First-principles data

Task: estimate the GFN1-xTB (tight binding) result for NbWS₂Se₂ in #156.
Answer: near-Fermi-level density of states (DOS, window half-width ≈ 0.4 eV) 0.522 states/eV per atom

Q: What does PBEsol give for a gallium-for-aluminum substitution in antiperovskite AlSc₃C in #221 (x_Ga = 25%)?
A: The near-Fermi-level density of states (DOS, window half-width ≈ 0.4 eV) is 0.356 states/eV per atom.

Q: What does PBE give for an yttrium-for-scandium substitution in L12 Pt₃Sc in #221 (sublattice concentration 1/8) (remark: doubtful)?
A: The near-Fermi-level density of states (DOS, window half-width ≈ 0.4 eV) is 0.631 states/eV per atom.

Task: estimate the PBE+D3(BJ)+SOC result for Al in #225 (remark: doubtful).
Answer: near-Fermi-level density of states (DOS, window half-width ≈ 0.4 eV) 0.374 states/eV per atom

Q: What does r2SCAN give for an arsenic-for-selenium substitution (site 4 of 4) in Pt₂TiS₂Se₄ in #156 (x_As = 25%)?
A: The near-Fermi-level density of states (DOS, window half-width ≈ 0.4 eV) is 0.391 states/eV per atom.

Q: What does r2SCAN give for B-phase VO₂?
A: The near-Fermi-level density of states (DOS, window half-width ≈ 0.4 eV) is 0.351 states/eV per atom, the spin polarization P close to the Fermi level is 99.98 % and the maximum local spin moment is 0.952 μB.

Task: estimate the PBEsol result for ThB2C in R-3m.
Answer: near-Fermi-level density of states (DOS, window half-width ≈ 0.4 eV) 0.235 states/eV per atom

Task: estimate the rSCAN result for a neutral nickel-site vacancy in Al₄AgNi₂Ru in #166 (simulation box of 32 atoms).
Answer: near-Fermi-level density of states (DOS, window half-width ≈ 0.4 eV) 0.303 states/eV per atom

Q: What does r2SCAN give for HfZrN2 in P-3m1?
A: The near-Fermi-level density of states (DOS, window half-width ≈ 0.4 eV) is 0.247 states/eV per atom.

Task: estimate the PBEsol result for a neutral silicon-on-germanium antisite (site 1 of 2) in Si₂CGe in #160 (simulation box of 32 atoms).
Answer: near-Fermi-level density of states (DOS, window half-width ≈ 0.4 eV) 0.205 states/eV per atom

Q: What does PBEsol give for a neutral gold-on-gallium antisite in AlGaAu in #119 (biaxially strained by +4.5% in the (001) plane, cell of 24 atoms)?
A: The near-Fermi-level density of states (DOS, window half-width ≈ 0.4 eV) is 0.324 states/eV per atom.

Q: What does WC give for a zirconium-for-titanium substitution in Pt₃Ti in #65 (-0.5% equibiaxial strain parallel to (110), Zr doping level 25%)?
A: The near-Fermi-level density of states (DOS, window half-width ≈ 0.4 eV) is 0.467 states/eV per atom.

Q: What does PBEsol give for a silicon-for-arsenic substitution in V₃As₂Se₃ in #189 (sublattice concentration 1/6) (remark: not the ground state)?
A: The near-Fermi-level density of states (DOS, window half-width ≈ 0.4 eV) is 0.805 states/eV per atom, the spin polarization P close to the Fermi level is 30.81 %, the total spin magnetic moment of the cell is 8.18 μB and the maximum local spin moment is 0.907 μB.

Q: What does PBEsol give for an antimony-for-sulfur substitution in a sheet of Nb₂CS₂ (x_Sb = 12.5%)?
A: The near-Fermi-level density of states (DOS, window half-width ≈ 0.4 eV) is 0.296 states/eV per atom.

Task: estimate the r2SCAN result for a neutral tin-site vacancy (site 3 of 3) in ordered Sn₀.₅Ge₀.₅ in #156 (simulation box of 24 atoms) (remark: doubtful).
Answer: near-Fermi-level density of states (DOS, window half-width ≈ 0.4 eV) 0.299 states/eV per atom

Task: estimate the r2SCAN result for Si4Ge3Sn in P3m1.
Answer: near-Fermi-level density of states (DOS, window half-width ≈ 0.4 eV) 0.080 states/eV per atom

Q: What does r2SCAN give for a chlorine-for-sulfur substitution (site 6 of 7) in ordered GeS₁.₄Se₀.₆ in #156 (x_Cl = 3.57%)?
A: The near-Fermi-level density of states (DOS, window half-width ≈ 0.4 eV) is 0.162 states/eV per atom.

Task: estimate the r2SCAN result for Bi substituting for Sn in SnSb2Se2Te2 in R-3m (1 in 4).
Answer: near-Fermi-level density of states (DOS, window half-width ≈ 0.4 eV) 0.432 states/eV per atom

Task: estimate the PBEsol result for In substituting for Si (next to 1 Co and 3 Ni) in Co2NiSi6 in P-3m1 (1 in 24).
Answer: near-Fermi-level density of states (DOS, window half-width ≈ 0.4 eV) 0.254 states/eV per atom

Q: What does SCAN give for a hafnium-for-scandium substitution in Zn₃Sc in #194 (x_Hf = 25%)?
A: The near-Fermi-level density of states (DOS, window half-width ≈ 0.4 eV) is 0.400 states/eV per atom.

Task: estimate the optB88-vdW result for SnPbSe₂Te in #160.
Answer: near-Fermi-level density of states (DOS, window half-width ≈ 0.4 eV) 0.474 states/eV per atom

Task: estimate the PBE result for a neutral Nb vacancy in NbWB4 in P-6m2 (48-atom cell).
Answer: near-Fermi-level density of states (DOS, window half-width ≈ 0.4 eV) 0.236 states/eV per atom

Task: estimate the PBEsol result for AlHf₄Ge in #97.
Answer: near-Fermi-level density of states (DOS, window half-width ≈ 0.4 eV) 0.682 states/eV per atom

Task: estimate the PBE result for Si substituting for Al in fluorite-type PtAl2 in Fm-3m (1 in 16).
Answer: near-Fermi-level density of states (DOS, window half-width ≈ 0.4 eV) 0.386 states/eV per atom